Simulation summary

HSE gives Nb at the Si position in zinc-blende silicon carbide (remark: further charges may be stable) a transition level below conduction band (+1/0) of 0.04 eV.